Calculated properties

Crystal & Symmetry & System & Functional & Remark & Formation energy [eV] \\
\hline
orthorhombic CdHg$_{2}$SeTe$_{2}$ & Imm2 & neutral Te self-interstitial (Te$_\text{i}$), 30-atom cell, from the pure elements & rev-vdW-DF2 & doubtful: it includes the strain energy of another functional's geometry & 1.20 \\
KAs & P212121 & neutral K vacancy (9-fold site), 32-atom cell, K-rich & AM05 & doubtful: it includes the strain energy of another functional's geometry & 1.60 \\
trigonal PtSeTe & P$\bar{3}$m1 & neutral Se monovacancy (V$_\text{Se}$), 24-atom cell, from the pure elements & r2SCAN+D3(BJ) & - & 1.75 \\
hexagonal HfRhSn & P$\bar{6}$2c & neutral Rh monovacancy (V$_\text{Rh}$) (10-fold site), 36-atom cell, from the pure elements & AM05 & doubtful: it includes the strain energy of another functional's geometry & 2.88 \\
tetragonal Pt$_{2}$Pd$_{3}$ & I4/mmm & neutral Pd monovacancy (V$_\text{Pd}$) (next to 4 Pd and 8 Pt), 25-atom cell, Pd-rich & DFT (r2SCAN) & - & 1.04 \\
rhombohedral Ba$_{8}$Sr$_{6}$Ir & R$\bar{3}$ & neutral interstitial C atom (C$_\text{i}$), 30-atom cell, from the pure elements & DFT (r2SCAN) & - & 0.89 \\
orthorhombic ordered Ag$_{7}$Sn$_{0.5}$Ge$_{0.5}$ & Amm2 & neutral interstitial O atom (O$_\text{i}$), 32-atom cell, from the pure elements & DFT (r2SCAN) & - & -0.66 \\
tetragonal NbPd$_{14}$Au & P4/mmm & neutral Nb on the Pd site (Nb$_\text{Pd}$) (site 2 of 5), 32-atom cell, from the pure elements & DFT (r2SCAN) & - & -1.28 \\
sodalite-type Cd$_{4}$Al$_{6}$O$_{12}$S & - & neutral Al monovacancy (V$_\text{Al}$), 46-atom cell, from the pure elements & DFT (r2SCAN) & - & 13.95 \\
monoclinic ordered NbAs$_{0.25}$P$_{0.75}$ & Pm & neutral Nb monovacancy (V$_\text{Nb}$) (site 6 of 8), 32-atom cell, from the pure elements & AM05 & doubtful: it includes the strain energy of another functional's geometry & 4.55 \\
ε-Ti$_{2}$N & - & neutral Ti monovacancy (V$_\text{Ti}$), 24-atom cell, Ti-rich & DFT (r2SCAN) & - & 3.84 \\
rhombohedral Nb$_{2}$V$_{3}$Al & R$\bar{3}$m & neutral Al on the Nb site (Al$_\text{Nb}$), 24-atom cell, from the pure elements & hybrid DFT (HSE06) & doubtful: it includes the strain energy of another functional's geometry & 0.23 \\